Calculated properties

O vacancy decorated with H and F near the interface of amorphous SiO2 on amorphous InGaZnO4, 5.6 Å deep in a-SiO2, measured from interface 1 / HISS (remark: one site in one model; one charge is only metastable; the same calculation in HSE06 missed its lab check) / +2/0 CTL referenced to the VBM of amorphous InGaZnO4 4.34 eV
V_O–Cl complex near the a-Al2O3/a-InGaZnO4 interface, 6.4 Å deep in a-InGaZnO4, measured from interface 1 / r²SCAN (remark: one site in one model; a metastable level in HSE06; the glass itself may hold the carrier; includes a wider rearrangement of the stack; the same calculation in HSE06 missed its lab check) / +2/+1 CTL referenced to the VBM of amorphous InGaZnO4 0.20 eV
H interstitial near the amorphous HfO2/amorphous InGaZnO4 interface, on the a-InGaZnO4 side, 5.4 Å from interface 2, bonds to O: 1 at charge +1, 1 at charge -1 / HISS (remark: one site in one model; one charge is only metastable; the glass itself may hold the carrier; the H stays a proton, with its electrons on the stack's own atoms; its depth differs with its charge; the same calculation in HSE06 missed its lab check) / +1/-1 CTL referenced to the VBM of amorphous InGaZnO4 3.89 eV